[r2SCAN+rVV10] clean monoclinic ZrO2(-111) surface, etch step CHF3(g) → CHF2 (on 1 O and 1 Zr) + F (on 2 Zr) (CHF3 breaking its C-F bond), 1.33 nm² slab cell: zero-point vibrational energy correction to the adsorption energy before reaction = 0.03 eV, ΔZPE of reaction (separated reactants → product) = 0.01 eV
[a collision-limit estimate on r2SCAN-D4//PBE0-D3(BJ)] gas-phase reaction Ga(dmamp)3 → Ga(dmamp)2 + dmamp, dmamp: 1-dimethylamino-2-methyl-2-propoxo (remark: not checked against measurements): log10 of the upper limit to the high-pressure-limit rate constant (s⁻¹) at 200 °C = -15.6, log10 of the upper limit to the high-pressure-limit rate constant (s⁻¹) at 300 °C = -8.9, log10 of the upper limit to the high-pressure-limit rate constant (s⁻¹) at 400 °C = -4.2
[r2SCAN + a Boltzmann size-effect model] calcium nickel silicide (CaNi2Si) [#194], (11-20)-oriented single crystal, current direction [1-100], completely diffuse boundary scattering at the surfaces (remark: not checked against measurements; its bulk resistivity comes from a calculation that missed its lab check): square-wire resistivity at 295 K and 5 nm linewidth = 18.3 μΩ cm, square-wire resistivity at 295 K and 10 nm linewidth = 13.6 μΩ cm, square-wire resistivity at 295 K and 20 nm linewidth = 11.0 μΩ cm
[DFT (r2SCAN)] diamond cubic Si, Cd at a substitutional site (Cd_Si), ground-state structure at each charge state q: E(-1/-2) - E_VBM = 0.63 eV, d(ET − EV)/dp, -1/-2 level = -2 meV/GPa, pressure coefficient of the (-1/-2) transition level relative to the conduction band, as depth below the CBM = -16 meV/GPa; vs experimental value: Si (Fd-3m): defect level above the valence band 0.55 eV (for Cd, double acceptor, singly charged level)
[scalar-relativistic ωB97M-V] isolated neutral Cl–Kr diatomic system, pair energy minus the sum of the isolated-atom energies, lowest state found (remark: not checked against measurements): V(r = 0.2 Å) = 11274.0 eV, V(r = 0.25 Å) = 6908.0 eV, V(r = 0.3 Å) = 4496.3 eV, V(r = 0.35 Å) = 3096.3 eV, V(r = 0.4 Å) = 2234.7 eV, V(r = 0.45 Å) = 1644.6 eV
[r2SCAN with semicore states] amorphous InGaZnO4 with a low mass density of 5.24 g cm⁻³, In atom (bonded to 6 O at 2.12 to 2.40 Å), melt-quench model no. 2, without defects (remark: such values missed their lab check, which had only other elements; a learned potential made the glass): QCC C_Q for In-115 = 251 MHz
[rev-vdW-DF2] the reaction CH2C(C)O* → CHC(C)O* + H* on Mo(321): breaking C-H bond distance at the TS = 1.53 Å, transition-state imaginary-mode wavenumber with immobile slab atoms, sign dropped = 1071 1/cm, net QTAIM charge on the adsorbate in the transition state = -2.08 e, ΔE_ZPE‡ for the forward reaction = -0.15 eV
[PBEsol + dilute-defect thermodynamics] Al-W compound Al5W [#182], Al self-interstitial (Al_i) (remark: not checked against measurements; a host atom left its site as it relaxed; may not be converged with the cell's size; may depend on the cell's size): effective energy of formation of the defect at low temperature, stoichiometric crystal = 4.45 eV